First-principles data

| compound | system | method | remark | result |
|---|---|---|---|---|
| (0001) surface of wurtzite CoO bearing 5.7 bridging OH groups per square nanometre, representing cobalt native oxide | reaction O-H* + Ru(EtCp)2 → O-Ru(EtCp)* + EtCpH (Ru(EtCp)2 = bis(ethylcyclopentadienyl)ruthenium) at a full inhibitor layer of (dimethylamino)trimethylsilane (bound by SiMe3(NMe2) + H* → SiC3H9* + C2H7N; 2.8 per nm²), less one molecule per cell,, cell footprint 1.40 nm², gas pressure set to 10 Pa | transition-state theory on rev-vdW-DF2//r2SCAN+rVV10 | not checked against measurements; this method nearly closes the oxide's gap; with estimated vibrations | log10 of the net rate per site in s⁻¹, ignoring competing reactions (150 °C) -22.3; log10 of the net rate per site in s⁻¹, ignoring competing reactions (250 °C) -18.3; log10 of the net rate per site in s⁻¹, ignoring competing reactions (350 °C) -15.5 |
| Ru (0001), bare | tris(acetylacetonato)ruthenium adsorbed on a full inhibitor layer of (dimethylamino)trimethylsilane (bound by SiMe3(NMe2) → SiC5H14N* + ½ H2; 1.9 per nm²), supercell area of 1.57 nm² | r2SCAN+rVV10 | - | shortest distance from the molecule's O to an inhibitor's H 2.49 Å; height of the precursor's Ru above the undisturbed layer's top heavy atom 2.7 Å; net Bader charge of the adsorbed molecule -0.22 e |
| a-WO$_{3}$ with 4.1 OH/nm² (W native oxide model) | reaction MoCl5 → MoCl4* + Cl* at a full inhibitor layer of acetic acid (bound by AcOH + OH* → C2H3O2* + H2O; 3.4 per nm²), less one molecule per cell,, supercell area of 1.46 nm² | rev-vdW-DF2//r2SCAN+rVV10 | not checked against measurements; a higher saddle may lie on the way; an unconfirmed saddle; one patch of a glass that a learned potential made | transition-state energy (relative to the separated reactants) -0.43 eV; activation barrier (from the adsorbed state) 0.51 eV; shift of the transition-state energy by the inhibitor (inhibited less uninhibited surface, each at its best site) 0.12 eV |
| distorted bare cubic TaN(100) surface | reaction C2H3O2* → C2H3O* + O* at a full inhibitor layer of acetic acid (bound by AcOH → C2H3O2* + ½ H2; 5.2 per nm²), supercell area of 1.54 nm² | RPBE//r2SCAN+rVV10 | r2SCAN+rVV10 missed its lab check on layers' densities and losses; the ideal slab's distortion is peculiar to this cell; the products may lie far above their lowest places | reaction energy (to the adsorbed products) 1.83 eV |
| Si(100)-(2×1), with one OH and one H on each dimer, and every OH on the same side of the row | tetrakis(ethylmethylamido)hafnium adsorbed, 1.18 nm² cell | transition-state theory on rev-vdW-DF2//r2SCAN+rVV10 | not checked against measurements; crowded by its periodic images | Arrhenius activation energy of molecular desorption (250 °C) 1.06 eV; log10 of the rate constant of molecular desorption in s⁻¹ (150 °C) 9.5; log10 of the rate constant of molecular desorption in s⁻¹ (250 °C) 11.9 |
| disordered RuO2 layer on Ru(0001), with 3.8 OH per nm² (a model of ruthenium's native oxide) | reaction Ru(chd)(CO)3 → RuC9H8O3* (in which its C bonds to the surface's O; Ru(chd)(CO)3 = tricarbonyl(1,3-cyclohexadiene)ruthenium), 1.57 nm² cell | rev-vdW-DF2//r2SCAN+rVV10 | r2SCAN+rVV10 missed its lab check on barriers; its electronic state is in doubt; one patch of a glass that a learned potential made | transition-state energy (relative to the separated reactants) -0.48 eV |
| Cu (111), bare | reaction [C2H3O2]* + Ru(chd)(CO)3 → [C2H3O2]Ru(chd)(CO)2* + CO (Ru(chd)(CO)3 = tricarbonyl(1,3-cyclohexadiene)ruthenium) at a full inhibitor layer of acetic acid (bound by AcOH → C2H3O2* + ½ H2; 6.7 per nm²), cell footprint 1.48 nm², gas pressure set to 10 Pa | transition-state theory on optB88-vdW//r2SCAN+rVV10 | not checked against measurements; an unconfirmed saddle; with estimated vibrations | Arrhenius activation energy of the reaction from the adsorbed state (250 °C) 1.95 eV; log10 of the rate constant of the reaction from the adsorbed state in s⁻¹ (250 °C) -4.8; log10 of the reverse rate constant in s⁻¹ (250 °C) 7.1; log10 of the reaction probability per collision (250 °C) -19.0 |
| TiN(100) (clean surface) | reaction [C2H4S2]H* + MoO2Cl2 → [C2H4S2]MoO2Cl* + HCl at a full inhibitor layer of 1,2-ethanedithiol (bound by ethanedithiol → C2H5S2* + ½ H2; 3.4 per nm²), supercell area of 1.78 nm² | r2SCAN+rVV10 | an unconfirmed saddle; the reference layer relaxed to a lower form | reacting H-Cl distance at the transition state 1.43 Å; reacting Mo-S distance at the transition state 2.50 Å; reacting S-H distance at the transition state 1.81 Å; reacting Mo-Cl distance at the transition state 2.98 Å |
| amorphous Al2O3 with 7.2 OH per nm² | reaction O-H* + MoO2Cl2 → O-MoO2Cl* + HCl at a full inhibitor layer of (dimethylamino)dimethyl(3,3,3-trifluoropropyl)silane (bound by SiMe2(C2H4CF3)(NMe2) + H* → SiC5H10F3* + C2H7N; 1.8 per nm²), 1.11 nm² cell | r2SCAN+rVV10 | not checked against measurements; from a constrained structure, not a true saddle; one patch of a glass that a learned potential made; the slab has a lower form | transition-state energy (relative to the separated reactants) 0.36 eV; activation barrier (from the adsorbed state) 0.81 eV |
| hydroxyl-covered hexagonal La$_{2}$O$_{3}$(0001) (OH coverage 10.0 nm⁻²) | reaction Ru(tmm)(CO)3 → Ru(tmm)(CO)2* + CO (Ru(tmm)(CO)3 = tricarbonyl(trimethylenemethane)ruthenium) at a full inhibitor layer of butanethiol (bound by BuSH + OH* → C4H9S* + H2O; 5.8 per nm²), less one molecule per cell,, cell footprint 1.20 nm², gas pressure set to 10 Pa | transition-state theory on HSE06-D3(BJ)//r2SCAN+rVV10 | not checked against measurements; from a constrained structure, not a true saddle; the slab has a lower form; the surface has many forms, and lower ones may exist; with estimated vibrations | log10 of the rate constant of the reaction from the adsorbed state in s⁻¹ (250 °C) -25.6 |
| Mo (110), bare | reaction InCp → In* + C5H5* (InCp = (cyclopentadienyl)indium) at a full inhibitor layer of butanethiol (bound by BuSH → C4H9S* + ½ H2; 5.9 per nm²), supercell area of 1.54 nm² | r2SCAN+rVV10 | not checked against measurements; a higher saddle may lie on the way; from a constrained structure, not a true saddle; other bonds change too; the inhibitors move aside, over an unknown barrier; the top may be a constrained point on the way into the layer | transition-state energy (relative to the separated reactants) 1.99 eV; shift of the transition-state energy by the inhibitor (inhibited less uninhibited surface, each at its best site) 4.58 eV |
| Co (0001), bare | MoCl5 adsorbed on a full inhibitor layer of butylphosphonic acid (bound by BuPO3H2 → PC4H10O3* + ½ H2; 5.4 per nm²), supercell area of 1.47 nm² | optB88-vdW//r2SCAN+rVV10 | not checked against measurements; the adsorbed precursor is ionized, so this holds only at about one per cell | molecular adsorption energy (negative if bound) -1.01 eV |
| amorphous MoO$_{3}$ with 4.1 × 10¹⁴ OH/cm² (model of Mo native oxide) | reaction Ru(EtCp)2 → C14H17Ru* + H* (by C-H scission, and then H2O leaves to the gas; Ru(EtCp)2 = bis(ethylcyclopentadienyl)ruthenium) at a full inhibitor layer of 3-hexyne (bound by hexyne + H* → C6H11*; 2.7 per nm²), less one molecule per cell,, supercell area of 1.46 nm² | HSE06-D3(BJ)//r2SCAN+rVV10 | not checked against measurements; one patch of a glass that a learned potential made | reaction energy (from the separated reactants to the adsorbed products) -0.73 eV; reaction energy (from the separated reactants to the separated products) -0.01 eV |
| θ-TaN(0001), with a full layer of NH in the places of the next N versus amorphous Si3N4 with 4.3 NH2 and 4.3 NH per nm² | initial uptake of MoF6 with no inhibitor, precursor at 10 Pa | transition-state theory on r2SCAN+rVV10 (no better than guessing on published processes) | this method missed its lab check on sticking probabilities; first steps on ideal surfaces, not a film's selectivity; one patch of a glass that a learned potential made; the limits are for a further step that takes 1 s or no time; the slab has a lower form; this approach missed its lab check on selectivity; uptake on NH-covered TaN may be too high | lower limit of log10 of the uptake rate on NH-covered TaN over that on Si3N4 (400 °C) -1.9; upper limit of log10 of the uptake rate on NH-covered TaN over that on Si3N4 (400 °C) 1.0 |
| a-HfO$_{2}$ with an OH site density of 6.7 sites/nm² | reaction Hf(NMe2)4 → HfC8H24N4(H)* (in which the surface's O-H bond parts, with what it took from the surface in brackets; Hf(NMe2)4 = tetrakis(dimethylamido)hafnium) at a full inhibitor layer of 1-octanethiol (bound by OctSH + OH* → C8H17S* + H2O; 4.2 per nm²), less one molecule per cell,, cell footprint 1.19 nm², gas pressure set to 10 Pa | transition-state theory on r2SCAN+rVV10 | not checked against measurements; from a constrained structure, not a true saddle; one patch of a glass that a learned potential made; the top may be a constrained point on the way into the layer; with estimated vibrations | Arrhenius activation energy of the reaction from the adsorbed state (250 °C) 0.46 eV; log10 of the prefactor of the reaction from the adsorbed state in s⁻¹ (250 °C) 9.9; log10 of the rate constant of the reaction from the adsorbed state in s⁻¹ (250 °C) 5.4; log10 of the reverse rate constant in s⁻¹ (250 °C) 3.2; log10 of the forward rate per site in s⁻¹, ignoring the reverse reaction (250 °C) -3.7 |
| a-SiO$_{2}$ with an OH site density of 4.1 sites/nm² | reaction O-[C3H9Si]* + Ru(acac)3 → O-Ru(acac)2* + [C3H9Si]acac (Ru(acac)3 = tris(acetylacetonato)ruthenium) at a full inhibitor layer of (dimethylamino)trimethylsilane (bound by SiMe3(NMe2) + H* → SiC3H9* + C2H7N; 2.8 per nm²), less one molecule per cell,, cell footprint 1.45 nm², gas pressure set to 10 Pa | transition-state theory on r2SCAN+rVV10 | not checked against measurements; a higher saddle may lie on the way; crowded by its periodic images; one patch of a glass that a learned potential made; the slab has a lower form; with estimated vibrations | log10 of the net rate per site in s⁻¹, ignoring competing reactions (150 °C) -35.2; log10 of the net rate per site in s⁻¹, ignoring competing reactions (250 °C) -29.3; log10 of the net rate per site in s⁻¹, ignoring competing reactions (350 °C) -25.3 |
| W (110), bare | reaction HfI4 → HfI3* + I* at a full inhibitor layer of aniline (bound by aniline → C6H6N* + ½ H2; 2.7 per nm²), supercell area of 1.48 nm² | optB88-vdW//r2SCAN+rVV10 | not checked against measurements; a higher saddle may lie on the way | transition-state energy (relative to the separated reactants) -0.77 eV; activation barrier (from the adsorbed state) 0.27 eV; shift of the transition-state energy by the inhibitor (inhibited less uninhibited surface, each at its best site) 3.70 eV |
| a-Ta$_{2}$O$_{5}$ (4.7 OH nm⁻²) bearing Mo(cht)(CO)$_{2}$* from Mo(cht)(CO)$_{3}$ → Mo(cht)(CO)$_{2}$* + CO | reaction Mo(cht)(CO)2* + H2 → Mo(cht)(CO)(H2)* + CO, supercell area of 1.27 nm² | ωB97M-V//r2SCAN+rVV10 | not checked against measurements; one patch of a glass that a learned potential made; the slab has a lower form | reaction energy (from the separated reactants to the adsorbed products) 0.61 eV; reaction energy (from the separated reactants to the separated products) 1.03 eV; desorption energy of the gaseous product 0.42 eV |
| amorphous Si3N4 with 4.3 NH2 and 4.3 NH per nm², carrying the product of N-H* + CoCp2 → N-Co(C5H5)* + CpH | reaction Co(C5H5)* + H2 → CoH* + CpH, cell footprint 1.16 nm², gas pressure set to 10 Pa | transition-state theory on ωB97M-V//r2SCAN+rVV10 | not checked against measurements; a bond of the adsorbed molecule is much longer than in the gas; includes a rearrangement of the surface; its edge-sharing tetrahedra may be unusually reactive; one patch of a glass that a learned potential made; the precursor's own reaction is doubtful; the reference surface relaxed to a lower form; the slab has a lower form | Arrhenius activation energy of the reaction from the adsorbed state (250 °C) 0.93 eV; log10 of the rate constant of the reaction from the adsorbed state in s⁻¹ (250 °C) 4.3 |
| bare CoSi2(111), ending in a Si-Co-Si trilayer | reaction Ru(tmm)(CO)3 → Ru(tmm)(CO)2* + CO* (with further changes of bonds; Ru(tmm)(CO)3 = tricarbonyl(trimethylenemethane)ruthenium), 1.10 nm² cell | r2SCAN+rVV10 | - | Ru-C distance at the transition state (a bond that the reaction breaks) 2.30 Å; lower bound on the transition state's imaginary frequency 149 cm-1; zero-point correction to the transition-state energy (relative to the separated reactants) 0.02 eV |
| 4H-SiC(0001) surface with each outermost Si atom capped by a single H | (cyclopentadienyl)tris(dimethylamido)hafnium adsorbed, supercell area of 0.98 nm² | r2SCAN+rVV10 | not checked against measurements; on the hexagonally stacked one of this polytype's two terraces | molecular adsorption energy (negative if bound) -0.60 eV |
| Si(110), with one H on each top Si atom versus methylated amorphous SiO2 (a model of SiOCH), with 2.8 Si-CH3 and 1.4 OH per nm² | initial uptake of tricarbonyl(2,3-dimethylbutadiene)ruthenium with no inhibitor, at 10 Pa precursor | transition-state theory on HSE06-D3(BJ)//r2SCAN+rVV10 (no better than guessing on published processes) | r2SCAN+rVV10 missed its lab check on sticking probabilities; first steps on ideal surfaces, not a film's selectivity; one patch of a glass that a learned potential made; the limits are for a further step that takes 1 s or no time; the slab may have a lower form; this approach missed its lab check on selectivity; uptake on SiOCH may be too low | lower limit of log10 of the uptake rate on H-terminated Si(110) over that on SiOCH (150 °C) -4.6; lower limit of log10 of the uptake rate on H-terminated Si(110) over that on SiOCH (250 °C) -3.5; lower limit of log10 of the uptake rate on H-terminated Si(110) over that on SiOCH (350 °C) -2.6; upper limit of log10 of the uptake rate on H-terminated Si(110) over that on SiOCH (150 °C) -1.4; upper limit of log10 of the uptake rate on H-terminated Si(110) over that on SiOCH (250 °C) 1.3; upper limit of log10 of the uptake rate on H-terminated Si(110) over that on SiOCH (350 °C) 2.5 |
| bare TiSi$_{2}$(001) in the C54 phase | reaction Ru(C6H6)(chd) → C12H13Ru* + H* (by C-H scission; Ru(C6H6)(chd) = (benzene)(1,3-cyclohexadiene)ruthenium), supercell area of 1.57 nm² | r2SCAN+rVV10 | this method missed its lab check on barriers; a higher saddle may lie on the way; the adsorbed molecule has a nearly broken bond; the slab has a lower form | activation barrier (from the adsorbed state) 0.64 eV |